DFT results

Crystal  System  Functional  Remark  Result
monoclinic P21/c ZrO2 co-doped with Si (6.25%) and Ce (6.25%) on the cation sublattice  stress-free, one quasi-random Zr28Si2Ce2O64 cell  r²SCAN+rVV10  the monoclinic phase is strongly distorted  effective coordination number of Si 4.4; mean bond length of Si 1.712 Å; effective coordination number of Zr 6.4; mean bond length of Zr 2.130 Å; effective coordination number of Ce 6.5; mean bond length of Ce 2.255 Å
silicon-doped Hf0.5Zr0.5O2 in the polar Pca2_1 phase, Si on 6.25% of cation sites  stress-free, one quasi-random Hf15Zr15Si2O64 cell  r²SCAN+rVV10  -  effective coordination number of Si 4.9; mean bond length of Si 1.738 Å; effective coordination number of Hf 6.3; mean bond length of Hf 2.115 Å; effective coordination number of Zr 6.5; mean bond length of Zr 2.133 Å